MnAsO$_{4}$ [P2$_{1}$/c] / r²SCAN / net magnetic moment μ: 0.00 μB per atom
MoBe3 [R-3m] / r²SCAN / net magnetic moment μ: 0.00 μB per atom
HfTa$_{3}$C$_{2}$ [P$\bar{3}$m1] / r²SCAN / net magnetic moment μ: 0.00 μB per atom
Cd$_{3}$Se$_{2}$S [Cmc2$_{1}$] / r²SCAN / net magnetic moment μ: 0.00 μB per atom
Sc$_{2}$Zn [Pnma] / r²SCAN / net magnetic moment μ: 0.00 μB per atom
ordered GeTe$_{0.75}$S$_{0.25}$ [P2/c] / r²SCAN / net magnetic moment μ: 0.00 μB per atom
Li$_{2}$BaMg$_{2}$Si$_{2}$ [R$\bar{3}$m] / rev-vdW-DF2 / net magnetic moment μ: 0.00 μB per atom
LaPdSn3 [Cmmm] / r²SCAN / net magnetic moment μ: 0.00 μB per atom